Q: What does r²SCANh give for Pt35SiS36 (Pmm2)?
A: The ΔH_f is -0.60 eV atom⁻¹.

Task: estimate the r2SCAN result for the (0001) surface of Mg2AuO2Cl (R-3m).
Answer: ionization potential (IP) 6.34 eV

Q: What does r2SCAN give for Pb3SnO8 (Immm)?
A: The shear modulus is 58 GPa and the Young's modulus (Y) is 154 GPa.

Task: estimate the HSE06 result for Na3Li3Nb2F12 (Ia-3d).
Answer: calculated smallest direct gap 2.26 eV

Q: What does r2SCAN give for PrNiGe2 (Cmcm)?
A: The density is 7.61 g/cm³, the formation energy with respect to competing phases is -37 meV per atom and the Fermi-level density of states is 0.43 per eV per atom.

Q: What does r2SCAN give for Pt4CuAl (P21/m)?
A: The shear modulus is 75 GPa and the Young's modulus (Y) is 202 GPa.

Task: estimate the the study of a defect in HSE06 (with r²SCAN's lattice and size correction) result for F on O's site in Bi2Ge3O9 (P63/m).
Answer: HSE06 dopant donor ionization energy E_C − E_D 1.53 eV, HSE06 acceptor ionisation energy of the defect, measured from the top of the valence band 3.11 eV and HSE06 depth of the defect's deepest level from the nearer band edge 1.53 eV

Task: estimate the r2SCAN result for Th3ZrO8 (Pm-3m).
Answer: K_0 209 GPa

Task: estimate the r²SCAN+U result for MnGe2O6 (P42/mnm).
Answer: maximum local magnetic moment 2.60 μB, magnetisation μ_0M 0.42 T and lowest energy among non-FM spin configurations, referenced to FM 1 meV per magnetic atom

Task: estimate the r²SCAN+rVV10 result for cinnabar-type HgSe (P3221).
Answer: density 8.89 g/cm³ and cohesive energy of the solid 1.98 eV atom⁻¹
As measured, HgSe (F-43m) has a cohesive energy of 344 kJ/mol (heats of formation). As measured, HgSe (cubic, F-43m) has a density of 8.21 g/cm³ (298 K).

Q: What does r2SCAN give for ilmenite CdSnO3 (R-3)?
A: The V/N is 13.0 Å3/atom.

Task: estimate the r2SCAN result for GaAl(BO3)2 (R-3).
Answer: density 4.32 g/cm³, formation energy with respect to competing phases -1 meV per atom and cohesive energy of the solid 6.24 eV atom⁻¹

Q: What does r²SCAN+rVV10 give for CsSrMg2Sn2 (P4/nmm)?
A: The density is 4.21 g/cm³, the formation energy with respect to competing phases is 18 meV per atom, the cohesive energy of the solid is 2.68 eV atom⁻¹ and the Fermi-level density of states is 0.42 per eV per atom.

Task: estimate the r2SCAN result for Ho6MnBi2 (P-62m) (remark: 4f moments left out).
Answer: maximum local magnetic moment 3.72 μB, magnetisation μ_0M 0.05 T, Fermi-level spin polarization magnitude 2 % and lowest energy among non-FM spin configurations, referenced to FM 77 meV per magnetic atom

Task: estimate the the study of adsorption in HSE06+D4 (starting from r²SCAN's structures) result for orthorhombic CaHfO3(001) surface (slab: large).
Answer: adsorption energy ΔE_F calculated with HSE06+D4 0.39 eV

Q: What does r2SCAN give for the (113) surface of Na3Sr2TaO6 (Fddd)?
A: The surface energy per unit area is 0.79 J m⁻².